PET-MAD-S 1.6+D3(BJ) (machine-learned potential) run on In9Al2GaTe3Se9 (space group #157) finished: formation enthalpy = -0.6 eV per atom